DFT results

SnF$_{2}$Br$_{2}$ [Cmmm] (-2.4% (010) biaxial strain) was studied in HSE, where its calculated band gap equals 2.60 eV.
ordered SnPb$_{2}$Se$_{1.5}$Te$_{1.5}$ [Cm] was studied in HSE06@PBE, where its calculated band gap equals 0.41 eV.
Within HSE06@PBE, cubic K2TeCl6 [Fm-3m] is found to have a calculated band gap of 3.19 eV.
Within r²SCAN, PbTiO$_{3}$ [Amm2] (at the lattice parameters of PbZrO$_{3}$) is found to have a calculated band gap of 2.75 eV.